According to vdW-DF2, the (11-20) surface of HfNbWC3 (P3m1) (6.3 Å film) has a work function φ of 4.28 eV.

At the r²SCAN level, the (101) surface plane of CrSi (chromium silicide) (P4/nmm) (10.3 Å slab) shows a surface formation energy of 2.82 J m-2.

At the r²SCAN level, a Se dopant on an In site in Bi2Te3-type In2Te3 (substituted fraction x = 1/14) shows a density of states within about 0.4 eV of the Fermi energy of 0.228 states/eV per atom.

At the MACE-MPA-0 (machine-learned potential) level, CoNi4Cu5 (C2/m) shows a G_VRH of 70.09 GPa, an E_Hill of 183.4 GPa, a Poisson's ratio from the Hill-averaged bulk and shear moduli of 0.308, a longitudinal wave velocity of the polycrystalline aggregate of 5.334 km/s, a transverse sound velocity vt of the polycrystalline aggregate of 2.809 km/s and a Debye temperature ΘD from the average sound velocity of 415.1 K.

At the r²SCAN level, Mg2Y4MnCrB2 (I4/mmm) shows a volume per atom of 22.2 A^3/atom.

According to MS1, Ga3Al2P2Sb3 (R3m) has a density of states within about 0.4 eV of the Fermi energy of 0.035 states/eV per atom.

At the r²SCAN level, the (001) surface plane of Sn3Se4 (tin selenide) (C2/m) (18.6 Å slab) shows a work function φ of 5.10 eV.

According to vdW-DF-cx, a neutral Ti-on-Si antisite in TiSiC2 (P-4m2) (32-atom supercell, referenced to the pure elements) (remark: doubtful: it includes the strain energy of another functional's geometry) has an energy of formation of 0.28 eV.

At the AM05 level, a Mg dopant on a Si site in Ni3Si (nickel silicide) (Pm-3m) (substituted fraction x = 1/8) (remark: doubtful: it includes the strain energy of another functional's geometry) shows a substitution energy of 2.16 eV.

According to BEEF-vdW, the (110) surface plane of Ti3SiO (Cmcm) (11.9 Å slab) (remark: doubtful: it includes the strain energy of another functional's geometry) has a surface formation energy of 2.10 J m-2.

According to vdW-DF-cx, Cu3Ag3O2 (P1) (remark: doubtful: it includes the strain energy of another functional's geometry) has an alloy formation enthalpy from the P-31m parent compounds Ag3O and Cu3O of 28.02 meV atom⁻¹.

According to HSE06, a Zr dopant on a Ti site in Ti-W-Ru-Co compound TiWRu3Co3 (P4mm) (substituted fraction x = 1/4) has a density of states within about 0.4 eV of the Fermi energy of 0.635 states/eV per atom.

At the HSE06 level, the (11-20) surface plane of PbSnPo2 (R-3m) (9.2 Å slab) shows a conduction band minimum below the vacuum level of 3.88 eV.

At the r²SCAN level, Mn substituting for Fe in FeIrO4 (I41md) (1 in 4) shows a lattice parameter a of 6.278 Å, a c lattice constant of 6.046 Å and an average distance from the impurity site to the 6 nearest atoms of 1.901 Å.

According to rev-vdW-DF2, a neutral Ge monovacancy (site 3 of 10) in SnGe10Si (P3m1) (48-atom supercell, referenced to the pure elements) (remark: doubtful: it includes the strain energy of another functional's geometry) has an energy of formation of 1.39 eV.

At the r²SCAN level, the (010) surface plane of CdZn4Se3Te2 (Imm2) (8.4 Å slab) shows a conduction band minimum below the vacuum level of 3.65 eV.